{"compound": "NbAl3 (niobium trialuminide)", "space_group": "I4/mmm", "system": "D022 structure, [001] tensile loading, all other stress components relaxed to zero", "method": "r2SCAN", "distance between the Al-Al neighbours that the load stretches most (at 12.5% tensile strain) [Å]": 3.068, "distance between the Al-Al neighbours that the load stretches most (at 15% tensile strain) [Å]": 3.109}
{"compound": "PtAl2 (platinum dialuminide)", "space_group": "Fm-3m", "system": "fluorite structure, P = 8 GPa, (001)[110] shear, remaining stress components relaxed, shear stress and strain measured from the hydrostatically compressed reference", "method": "r2SCAN", "distance between the Al-Al neighbours that the load stretches most (at 0% shear strain) [Å]": 2.900, "distance between the Al-Al neighbours that the load stretches most (at 1.4% shear strain) [Å]": 2.919, "distance between the Al-Al neighbours that the load stretches most (at 3.5% shear strain) [Å]": 2.948, "distance between the Al-Al neighbours that the load stretches most (at 7% shear strain) [Å]": 3.000}